Simulation summary

With DFT (PBEsol), we obtain for the (010) surface of ordered Sc0.6In0.2Ga0.2N (Imm2) (9.0-Å-thick slab) an IP of 4.1 eV. Calculations on the (10-10) surface of YCoGa (P-62m) (17.9-Å-thick slab) with HSE12s yield an E_vac − EF of 3.0 eV.